compound	symmetry	case	method	remark	result
amorphous In-Ga-Zn oxide (In:Ga:Zn = 5:1:3)	-	O atom (bonded to 2 In and 2 Zn; 3.32 Å from the defect) at an O vacancy with one H 2.4 Å away (charge -1; as H on metal; the missing O was bonded to 2 In, 1 Ga and 1 Zn; the metals nearest to the vacant site are In at 1.5 Å, In at 1.8 Å, Zn at 2.6 Å, Ga at 2.9 Å and Zn at 3.7 Å)	r2SCAN meta-GGA	such values missed their lab check; a learned potential made the glass; it may ionize in a larger cell; metals trap two of the electrons, and in HSE06 such forms are almost never as stable as charge +1	¹⁷O quadrupolar coupling constant C_Q -2.30 MHz; electric-field-gradient (EFG) asymmetry η 0.70
conversion of [SiF$_3$(BH$_3$)]⁻ and CH$_3$C(O)OOH to [SiF$_3$(OBH$_3$)]⁻ and CH$_3$COOH in water	-	un-ionized molecules at 1 M in pure water, without explicit solvation	DLPNO-CCSD(T)/CBS//B3LYP-D4 plus ωB97M-V/SMD solvation	checked against only a few measurements	ΔG$_{rxn}$ at 25 °C -466.3 kJ mol⁻¹
aqueous oxidation of the Si-H bond of SiH2(CH3)-H (a cluster model of hydrogen-rich SiC or SiCO) by H2O2	-	oxidation by a one-step mechanism, 1 mol dm⁻³ etchant, 3 explicit water molecules added	PBE0-D3(BJ)/SMD//B3LYP-D4	this method missed its lab check	Gibbs free energy of activation ΔG‡ at 25 °C for the greatest climb from the reactants or any previously reached minimum 132.9 kJ mol⁻¹; log10(k$_{Eyring}$/s⁻¹) per bond at 25 °C with 1 mol/L etchant -10.5
amorphous Ga-Zn oxide (Ga:Zn = 1:2)	-	O atom (bonded to 1 Ga and 2 Zn at 1.84 to 1.89 Å), defect-free, quenched sample 7	r2SCAN meta-GGA	such values missed their lab check; a learned potential made the glass	¹⁷O quadrupolar coupling constant C_Q 4.54 MHz; electric-field-gradient (EFG) asymmetry η 0.78
amorphous gallium zinc oxide with an atomic Ga:Zn ratio of 5:1	-	O atom (bonded to 2 Ga and 1 Zn; 2.29 Å from the defect) at interstitial H (charge -1; as a hydroxyl; nearest metals Ga at 2.2 Å, Zn at 2.5 Å, Ga at 2.5 Å, Ga at 2.7 Å and Ga at 3.1 Å)	r2SCAN meta-GGA	such values missed their lab check; a learned potential made the glass; metals trap two of the electrons; includes a lasting rearrangement of the glass	¹⁷O quadrupolar coupling constant C_Q 5.73 MHz; electric-field-gradient (EFG) asymmetry η 0.57
HF$_2$⁻ attack, with NH$_4$⁺, on the Si-Si bond of SiF$_2$-Si in water, at an edge site of a ten-atom Si cluster capped with H that models a Si(100) surface	-	3 additional explicit water molecules, 1 M preassociated etchant, associative pathway	ωB97M-V/SMD//B3LYP-D4	this method missed its lab check	electronic energy ΔE of the prereaction complex referenced to the free reactants -43.1 kJ mol⁻¹; electronic energy change from the separated reactants to the first transition state (forming the Si-F bond) -42.9 kJ mol⁻¹; electronic energy of adduct IM1 with respect to the separated reactants -61.3 kJ mol⁻¹; electronic energy of the post-cleavage intermediate Int2 (new ligand on the central atom) relative to the separated-reactant asymptote -24.3 kJ mol⁻¹; ΔE(TS3) from separated reactants, Si–O formation with H transfer -4.8 kJ mol⁻¹; E$_{elec}$(PC) rel. to isolated reactants -179.3 kJ mol⁻¹
wet-etch step in which aqueous F⁻ breaks the Si-O bond of the SiO$_2$ cluster model SiF$_3$-OSiH$_3$	-	with 2 extra explicit water molecules and 1 M etchant, via an associative route	ωB97M-V/C-PCM//B3LYP-D4	this method missed its lab check; no saddle was found, so a constrained structure stands in for it	free energy of the Si–F bond-forming transition state TS1 relative to the isolated reactants at 25 °C 28.9 kJ mol⁻¹
amorphous InGaZnO_x (In/Ga/Zn molar ratio 1/1/2)	-	In atom (with a share of the trapped electrons; neighbours O at 2.14, 2.20, 2.31 and 2.34 Å; nearest metal Zn at 2.75 Å; 1.69 Å from the defect) at an O vacancy with one H 4.3 Å away (charge -1; as H on metal; the missing O was bonded to 2 In and 2 Zn; the metals nearest to the vacant site are In at 1.7 Å, Zn at 1.9 Å, Zn at 2.0 Å, Zn at 2.6 Å and Zn at 3.3 Å)	r²SCAN ΔSCF	not checked against measurements; a learned potential made the glass; it may ionize in a larger cell; metals trap two of the electrons, and in HSE06 such forms are almost never as stable as charge +1; includes a lasting rearrangement of the glass; without the cell's charged background, about 0.2 eV higher per unit of positive charge	ΔE$_B$(In 3d) with respect to the pristine-film In average -0.21 eV
Si3N4 on the polar faces of Al0.25Ga0.75N	-	Al atom (bonded to 1 H at 1.76 Å and 4 N at 1.94 to 1.99 Å; bonded to the added H; 4.0 Å into the Al0.25Ga0.75N from the interface at the N face (000-1) of Al0.25Ga0.75N) at interstitial H (charge -1; 4.6 Å into the Al0.25Ga0.75N from the interface at the N face (000-1) of Al0.25Ga0.75N) in a stack	r²SCAN ΔSCF on HSE06 geometries	atoms' shifts narrowly missed their lab check; one small model of the interface; the frozen core made Al's shifts 12% off in test molecules	Al 2p core-level shift (CLS) referenced to the same atom in the defect-free cell -0.64 eV
amorphous InGaZnO_x (In/Ga/Zn molar ratio 3/1/1)	-	O atom (neighbours Ga at 1.82 Å (which has 4 O), In at 2.09 Å (6 O), In at 2.09 Å (5 O)), undefected host, quenched structure no. 7, broadening width 1 eV, energies corrected to reproduce the experimental peak in ZnO	r²SCAN with a full core hole	such values missed their lab check; a learned potential made the glass	O K-edge onset energy (σ = 0.25 Mb) 532.06 eV; O K-edge XAS centroid (528–548 eV) 538.53 eV; 1st peak energy in O K-XANES (of 2 peaks) 533.8 eV; energy of the 2nd of 2 maxima in the oxygen K-edge X-ray absorption spectrum 538.6 eV
gaseous Fe(C17H29)(C17H23) (C17H29 has SMILES CC(C)(C)c1cc(C(C)(C)C)[c-](C(C)(C)C)c1, C17H23 has SMILES CC(C)(C)c1c[c-](C(C)(C)C)c2ccccc12)	-	from the crystal with space group P21/c, Z = 4 per primitive cell	rev-vdW-DF2	-	permanent dipole moment 0.71 D; mean r(Fe–C) 2.087 Å
BP (F-43m) with Si on 3.12% of the B sites (1.3×10²¹ cm⁻³)	-	periodic array of neutral dopants, at the undoped r2SCAN lattice, no spin-orbit coupling	TASK on r²SCAN geometries	not checked against measurements	Fermi energy above the conduction band edge for jellium doping of the pure host to the same electron density 0.318 eV
rock-salt-structured CaO with Ca-site Be substitution (2 in 16 f.u.)	-	stress-free crystal modeled by one SQS with P$\bar{1}$ symmetry, pseudocubic lattice constants a ≤ b ≤ c	PBEsol on r²SCAN+rVV10 geometries	not checked against measurements	average oxygen Born charge along a -2.25 e; mean Born effective charge Z*$_{bb}$ of O -2.25 e; mean Z*$_{cc}$(O) -2.25 e
heavily cadmium-doped AlSb (F-43m, 1.1×10²¹ dopant atoms/cm³ on 6.25% of the aluminum sites)	-	non-SOC calculation, ordered array of charge-neutral dopants, undoped r2SCAN+rVV10 cell parameters	LAK on r²SCAN geometries	not checked against measurements	scattering potential of the dopant for valence band holes (product of cell volume and r.m.s. matrix element, wave vector change 0.72 Å⁻¹, 0.22 eV from the band edge) 130 eV Å³
H diffusion along the coincidence interface of Mo(110) with N-terminated TiN(111)	-	matched at 14:13 surface cells, rotated by 0.8°, TiN strained by 0.2% and -2.7%	DFT (PBEsol)	the same calculation in r2SCAN missed its lab check; an idealized interface	energy of H in the substitutional position above its ground-state configuration there 1.46 eV; energy of H in the interstitial position above its ground-state configuration there 0.00 eV
ZrB2	P6/mmm	Y on Zr's site, rich limits set by the pure elements or spontaneous vacancies, ignoring other compounds	r2SCAN meta-GGA	not checked against measurements; may not be converged with the cell's size	Y impurity formation energy in the Zr-rich limit, referenced to bulk Y 1.17 eV; Y impurity formation energy in the B-rich limit, referenced to bulk Y -2.03 eV
the first intermediate in the aqueous cleavage of the Si-N bond of Si(OH)3-NHSiH3 (a cluster model of silicon nitride) by OH⁻	-	4 further explicit waters, etchant at 1 mol/L, associative path; at this point: adduct	ωB97M-V/SMD//B3LYP-D4	-	Si-N Wiberg bond order (bond to the leaving group) 0.69; intrinsic atomic orbital partial charge on the central silicon atom 1.81 e; IAO charge on the leaving N -1.17 e
OH-terminated α-cristobalite SiO$_2$(101) with 4.9 OH nm⁻² as single silanols	-	reaction O-SiF3* + H2O → O-SiF2(OH)* + HF (co-reactant's ligand exchange; following O-H* + SiF4 → O-SiF3* + HF; the grafted Si is bonded to one O of the surface), lateral cell size 1.63 nm²	r²SCAN+rVV10	-	ZPE contribution to E$_a$ (from the adsorbed state) -0.11 eV; zero-point energy of the transition state relative to that of the isolated reactants 0.00 eV; zero-point energy correction to the adsorption energy before reaction 0.11 eV; ZPE correction to the reaction energy from separated reactants to separated products 0.01 eV
diamond-cubic Ge	Fd-3m	Ir on Ge's site, neutral, 1 unpaired electron	DFT (PBEsol)	from a small supercell, whose images affect the defect strongly	nearest-neighbor Ir–Ge distance 2.36 Å; Ir–Ge distance (2nd to 4th nearest Ge atoms) 2.37 Å
Si	Fd$\bar{3}$m	Co_Si at the 60° perfect dislocation, Burgers vector 1/2⟨110⟩, line along ⟨110⟩, glide plane (111), core structure: glide set, with a 5/7 ring and its core atoms paired along the line, one defect per 15.4 Å of line	r2SCAN meta-GGA	this method missed its lab check	segregation energy to the dislocation for charge state 0, sign chosen so that positive means attraction 1.48 eV
Mg-for-Ga substitution at a Ga dangling bond with three N back-bonds near the interface of SiO$_2$ on polar GaN surfaces	-	Ga-face GaN(0001)/SiO$_2$, interface no. 1, 0.6 Å on the GaN side	HISS	one site in one model; a hybrid's energy for a metal is a doubtful reference; not checked against measurements	passivation reaction energy (negative if exothermic) exchanging atoms with hcp Mg and α-Ga (Fermi level at mid-gap of GaN) -0.69 eV
beta-Ga2O3	C2/m	Cd on Ga's site, charge 0, spin 1/2, on the Ga site with 6 O at a mean 2.00 Å, about C1 symmetry, nucleus: Ga with 6 O at 1.94 to 2.03 Å, 2.02 Å from the atom with the most spin	HSE06 hybrid DFT	the isotropic part lacks core polarization	gallium-69 contact hyperfine constant -45.3 MHz; ⁶⁹Ga anisotropic hyperfine parameter b (A∥ = a + 2b) 0.16 MHz
In$_2$O$_3$ in the amorphous phase	-	O atom (neighbours In at 2.04 Å (which has 4 O), In at 2.07 Å (5 O), In at 2.13 Å (5 O); 2.83 Å from the defect) at an O vacancy (charge +2; the missing O was bonded to 3 In; nearest metals In at 2.3 Å, In at 2.4 Å, In at 3.3 Å, In at 3.4 Å and In at 4.0 Å)	r2SCAN meta-GGA	not checked against measurements; a learned potential made the glass; includes a lasting rearrangement of the glass; without the cell's charged background, about 0.2 eV higher per unit of positive charge; with the core hole its sign may differ	initial-state O 1s core-level binding energy shift relative to the O average in the defect-free film 0.52 eV; initial-state O 1s core-level binding energy shift relative to the same atom in the defect-free structure 0.75 eV
amorphous InGaZnO_x (In/Ga/Zn molar ratio 4/1/1)	-	O atom (bonded to 3 In and 1 Ga; 3.53 Å from the defect) at an O vacancy (charge 0; the missing O was bonded to 3 In and 2 Zn; nearest metals In at 1.5 Å, In at 2.3 Å, In at 2.4 Å, Zn at 2.4 Å and Zn at 2.5 Å)	r2SCAN meta-GGA	not checked against measurements; a learned potential made the glass; with the core hole its sign may differ	initial-state O 1s core-level binding energy shift relative to the O average in the defect-free film 0.66 eV; initial-state O 1s core-level binding energy shift relative to the same atom in the defect-free structure 0.16 eV